First-principles data

antiparallel CdI$_{2}$-type PbCl$_{2}$ bilayer along the AbC AcB → AbC BaC sliding path, sites lettered from the bottom, anions in capitals by r2SCAN+rVV10 (remark: this method missed its lab check) => width of a shear domain wall (Frenkel-Kontorova model) 1.87 nm
bilayer of GaSe-type GaInTe2 (Te-In-Ga-Te from the bottom) on GaSe-type GaInTe2 (Te-Ga-In-Te from the bottom) sliding from AbbA BccB to AbbA CaaC stacking, sites lettered from the bottom, anions in capitals by optB86b-vdW (remark: the same calculation in r2SCAN+rVV10 missed its lab check; sensitive to the choice of valence shells) => width of a shear domain wall (Frenkel-Kontorova model) 3.51 nm
parallel bilayer WGe$_{2}$N$_{4}$ sliding AbBcBbA BcCaCcB → AbBcBbA CaAbAaC (sites lettered from the bottom, anions in capitals), sites lettered from the bottom, anions in capitals by r2SCAN+rVV10 (remark: this method missed its lab check) => width of a shear domain wall (Frenkel-Kontorova model) 5.89 nm
a bilayer of PtSSe (Se-Pt-S from the bottom) on PtSSe (S-Pt-Se from the bottom) sliding from AbC AcB to AbC BaC stacking, sites lettered from the bottom, anions in capitals by r2SCAN+rVV10 (remark: this method missed its lab check) => width of a shear domain wall (Frenkel-Kontorova model) 3.44 nm